DFT results

r²SCAN+rVV10 run on α-cristobalite SiO2(101) surface with 4.9 single silanol groups per nm², loss peak (mostly the O-H stretch of weakly hydrogen-bonded OH bonded to Si) in the infrared difference spectrum (after less before, reacting groups only, field normal to the surface, 20 cm-1 line width) of the step O-HfCl3* + H2O → O-HfCl2(OH)* + HCl (earlier: HfCl4 binds at O-H and loses Cl as HCl), 1.6 nm² per periodic cell (remark: not checked against measurements; the product may have lower forms) finished: per-cell reduction in infrared intensity I_IR, from peak height as a single-line equivalent = 78 km/mol
r²SCAN+rVV10 run on H–Ge(111) (one Ge–H bond per surface Ge), loss peak (mostly the Ge-H stretch of GeH bonded to three Ge) in the infrared difference spectrum (after less before, reacting groups only, field normal to the surface, 20 cm-1 line width) of the step Ge-H* + HfCl4 → Ge-HfCl3* + HCl, 1.2 nm² per periodic cell (remark: not checked against measurements; this method's intensities are noisy on Si and Ge, and weak ones by twofold or more; the product may have lower forms) finished: per-cell reduction in infrared intensity I_IR, from peak height as a single-line equivalent = 28 km/mol
r²SCAN+rVV10 run on otherwise clean Si(001)-2×1, loss peak (mostly the symmetric Si-H stretch of SiH2 bonded to Ge and Si) in the infrared difference spectrum (after less before, reacting groups only, field normal to the surface, 20 cm-1 line width) of the step SiH2* → SiH* + H* (bridging neighbouring atoms of two dimers in one row (Si and Ge)), 2.4 nm² cell (remark: not checked against measurements; this method's intensities are noisy on Si and Ge, and weak ones by twofold or more; the product may have lower forms) finished: per-cell reduction in infrared intensity I_IR, from peak height as a single-line equivalent = 24 km/mol
r²SCAN+rVV10 run on hydroxylated α-Al2O3(0001) surface with 15.3 bridging OH groups per nm², loss peak (mostly the O-H stretch of hydrogen-bonded OH bonded to two Al and Hf; the higher in wavenumber of 2 such) in the infrared difference spectrum (after less before, reacting groups only, field normal to the surface, 20 cm-1 line width) of the step O-HfCl3* + H2O → O-HfCl2(OH)* + HCl (earlier: HfCl4 binds at O-H and loses Cl as HCl), 1.4 nm² per periodic cell (remark: not checked against measurements; the product may have lower forms) finished: per-cell reduction in infrared intensity I_IR, from peak height as a single-line equivalent = 6.8 km/mol
r²SCAN+rVV10 run on bare Ru(0001), loss peak (mostly the antisymmetric deformation of CH3 bonded to Ru and Si) in the infrared difference spectrum (after less before, reacting groups only, field normal to the surface, 20 cm-1 line width) of the step Cl* + SiMe3* → SiMe3Cl (earlier: SiMe3Cl dissociates at its bond to Cl), 1.0 nm² cell (remark: not checked against measurements; the product may have lower forms) finished: per-cell reduction in infrared intensity I_IR, from peak height as a single-line equivalent = 1.2 km/mol
r²SCAN+rVV10 run on AlN(10-10), with one NH2 on each top Al and one H on each top N, loss peak (mostly the N-H stretch of weakly hydrogen-bonded NH bonded to three Al) in the infrared difference spectrum (after less before, reacting groups only, field normal to the surface, 20 cm-1 line width) of the step N-H* + SiMe3(NMe2) → N-SiMe3* + HNMe2, 0.9 nm² cell (remark: not checked against measurements; the product may have lower forms) finished: per-cell reduction in infrared intensity I_IR, from peak height as a single-line equivalent = 36 km/mol